Computed values

the reaction Si2H6* → 2 SiH3* on Ni-terminated δ-Ni2Si(100) (axes b < a < c) precovered with 5.7 CO per nm², 1.05 nm² cell / harmonic transition-state theory on rev-vdW-DF2 (remark: this method missed its lab check on clean surfaces' barriers; the layer rearranges into a higher form than its reference, and a lower one may exist) / log₁₀(k_−1/s⁻¹), reverse step, per site with θ = 1 for each reacting adsorbate, T = 300 °C: 2.3 / log10 of the reactive sticking probability at 300 °C, assuming no blocking by the layer: 0.0